| Crystal | Symmetry | Case | Method | Remark | Formation energy [eV] |
|---|---|---|---|---|---|
| copper indium aluminum oxide (Cu<sub>2</sub>InAlO<sub>4</sub>) | P-3m1, no. 164 | neutral Al-on-Cu antisite defect, 32-atom cell, chemical potentials of the pure elements | PET-OMat-S (machine-learned potential) | - | -0.59 |
| beta1-Cu3Al | Fm-3m | neutral Al-on-Cu antisite (next to 8 Cu), 32-atom cell, Al-rich | DFT-PBE | - | -0.50 |
| galena (lead sulphide) | - | neutral interstitial S, supercell of 32 atoms, under sulfur-rich conditions | MACE-MPA-0 (machine-learned potential) | - | 1.53 |
| Zr<sub>2</sub>GeSiO<sub>8</sub> | I-4, no. 82 | neutral O vacancy (next to 1 Si), 24-atom cell, chemical potentials of the pure elements | SCAN | doubtful: it includes the strain energy of another functional's geometry | 6.41 |
| GeSi9 | Cm | neutral Ge interstitial, 30-atom cell, Ge-rich | MACE-MPA-0 (machine-learned potential) | - | 3.23 |
| marcasite-type FeSe2 | Pnnm | neutral Fe vacancy, 24-atom cell, Fe-rich | DFT-PBE | doubtful | 1.79 |
| gold beryllium antimonide (AuBeSb) | Cmc2<sub>1</sub>, no. 36 | neutral Be-on-Au antisite defect, 24-atom cell, chemical potentials of the pure elements | DFT-PBEsol | - | 1.32 |
| YGaAl2N4 | P3m1 | neutral N vacancy (next to 3 Al and 1 Ga), 32-atom cell, from the pure elements | MACE-MPA-0+D3(BJ) (machine-learned potential) | - | 4.48 |
| hafnium nickel silicide (HfNiSi) | I-4m2, no. 119 | neutral Si vacancy, biaxial ε<sub>∥</sub> = -0.75%, (001) plane in the ordered lattice's basis, cell size 24 atoms, μ<sub>i</sub> at pure-element values | PBE+rVV10L | doubtful: it includes the strain energy of another functional's geometry | 4.43 |
| barium ruthenium phosphide (BaRu<sub>2</sub>P<sub>2</sub>) | I4/mmm, no. 139 | neutral P vacancy, 25-atom cell, chemical potentials of the pure elements | DFT-r2SCAN | doubtful: it includes the strain energy of another functional's geometry | 4.92 |
| Cu-Ir-Al compound CuIrAl | Pmmm, no. 47 | neutral C interstitial, 24-atom cell, chemical potentials of the pure elements | DFT-PBE | doubtful: it includes the strain energy of another functional's geometry | 1.53 |
| titanium ruthenium oxide (TiRuO<sub>4</sub>) | P-42<sub>1</sub>m, no. 113 | neutral Ru vacancy, 24-atom cell, chemical potentials of the pure elements | rSCAN | doubtful: it includes the strain energy of another functional's geometry | 5.09 |
| hafnium nitride (Hf<sub>4</sub>N<sub>3</sub>) | R3m, no. 160 | neutral N vacancy (site 1 of 3), supercell of 28 atoms, under hafnium-rich conditions | DFT-r2SCAN | doubtful: it includes the strain energy of another functional's geometry | 0.10 |
| GeSi<sub>13</sub> | R3m, no. 160 | neutral Si vacancy (site 6 of 13), supercell of 42 atoms, under silicon-rich conditions | DFT-PBEsol | doubtful | 3.31 |
| HfSSe | P-6m2 | neutral S vacancy, 24-atom cell, from the pure elements | DFT-PBE | doubtful: it includes the strain energy of another functional's geometry | 1.62 |
| LaCrAsS | P4/nmm, no. 129 | neutral As-on-Cr antisite defect, 32-atom cell, chemical potentials of the pure elements | DFT-PBEsol | - | 0.69 |
| YScCo4B4 | P4/mmm | neutral Y-on-Co antisite, 40-atom cell, from the pure elements | DFT-r2SCAN | - | 5.48 |
| ordered Al<sub>0.75</sub>Ga<sub>0.25</sub>N | Pm-3m, no. 221 | neutral H interstitial, 32-atom cell, chemical potentials of the pure elements | DFT-PBEsol | - | 3.96 |
| ZnAl<sub>6</sub>SiN<sub>8</sub> | Pm, no. 6 | neutral N vacancy (site 5 of 6), 32-atom cell, chemical potentials of the pure elements | DFT-PBE | - | 5.69 |
| ordered Zr<sub>0.5</sub>Ti<sub>0.5</sub>N | P-6m2, no. 187 | neutral Zr vacancy, 36-atom cell, chemical potentials of the pure elements | DFT-PBEsol | - | 4.08 |
| niobium hemicarbide | P-3m1, no. 164 | neutral C vacancy, supercell of 27 atoms, under carbon-rich conditions | PET-OMat-S (machine-learned potential) | - | 2.50 |
| epsilon-indium(II) selenide | P-6m2, no. 187 | neutral In vacancy (site 1 of 2), supercell of 32 atoms, under selenium-rich conditions | PBE+D3(BJ) | - | 1.48 |
| delafossite CuRhO<sub>2</sub> | R-3m, no. 166 | neutral Cu vacancy, (0001) biaxial strain ε = +3%, 28-atom cell, relative to the pure elements | DFT-PBEsol | - | 0.66 |
| CSi2 | P3m1 | neutral C vacancy (site 2 of 2), 24-atom cell, Si-rich | DFT-PBE | - | 3.30 |
| MgO | Fm-3m | neutral Mg vacancy, 32-atom cell, O-rich | PBE+D3(BJ) | doubtful: it includes the strain energy of another functional's geometry | 3.44 |
| ZrO2 | Pca21 | neutral Zr vacancy, 24-atom cell, O-rich | DFT-PBE | doubtful: it includes the strain energy of another functional's geometry | 5.69 |
| Zr2AlC MAX phase | P63/mmc | neutral C vacancy, 32-atom cell, from the pure elements | DFT-PBEsol | - | 2.95 |
| Ba-Hg compound BaHg | Pm-3m, no. 221 | neutral interstitial Hg, supercell of 32 atoms, under barium-rich conditions | DFT-PBEsol | - | 2.16 |
| Ti3Hf2C2N3 | R3m | neutral Ti vacancy (site 3 of 3), 40-atom cell, from the pure elements | LAK | doubtful: it includes the strain energy of another functional's geometry | 5.87 |
| InGaAlN3 | P3m1 | neutral Ga-on-Al antisite (site 1 of 2), 36-atom cell, from the pure elements | PET-OMat-S (machine-learned potential) | - | 1.74 |
| In<sub>3</sub>P<sub>2</sub>As | I-4m2, no. 119 | neutral As vacancy, 30-atom cell, chemical potentials of the pure elements | SevenNet-0 (machine-learned potential) | - | 1.64 |
| zinc-blende Si<sub>0.5</sub>Ge<sub>0.5</sub> | F-43m, no. 216 | neutral Si-on-Ge antisite defect, supercell of 32 atoms, under silicon-rich conditions | DFT (LDA) | doubtful: it includes the strain energy of another functional's geometry | 0.07 |